First-principles data

r²SCAN run on SrCuZn (P-6m2, no. 187) finished: bulk modulus K = 45 GPa
r²SCAN+rVV10 run on C15H22O (P21, no. 4) finished: bulk modulus K = 12 GPa